First-principles data

- triclinic MoTiSeTe₃ [P1̄], neutral Cuᵢ center, 24-atom cell: r2SCAN+rVV10 (remark: doubtful: the average over energy may be far from the value at the Fermi level itself, and can even change the other way) density of states within about 0.4 eV of the Fermi level 0.480 states/eV per atom